Calculated properties

| crystal | case | method | remark | log10 k (Eyring, per bond, k in s⁻¹, 80 °C, 1 M etchant) | log10 k (Eyring, per bond, k in s⁻¹, 160 °C, 1 M etchant) |
|---|---|---|---|---|---|
| Zn–Se bond cleavage in Zn(OH)(H2O)2-SeH (a cluster model of ZnSe) by H3PO4 in aqueous solution | 3 additional explicit waters, etchant concentration 1 mol/L, via initial coordination of the entering group to the metal | PBE0-D3(BJ)/SMD//B3LYP-D4 | this method missed its lab check; the change with temperature is unreliable; the metal has fewer neighbors than in many solids, so may react far more easily than its film; the metal may hold too few waters; ωB97M-V's barriers on metals are below measured ones | 4.4 | 6.1 |
| the aqueous cleavage of the Ge-Si bond of Ge(SiH3)2(OH)-SiH3 (a cluster model of SiGe) by acid hydrolysis with H3O⁺ | 3 further explicit waters, etchant at 1 mol/L, direct path with no adduct | PBE0-D3(BJ)/SMD//B3LYP-D4 | this method missed its lab check; the change with temperature is unreliable; probably too high, as the hydronium must stay beside the bond; ωB97M-V's barriers for Ge and SiGe are far above those from measured etch rates | -14.8 | -11.5 |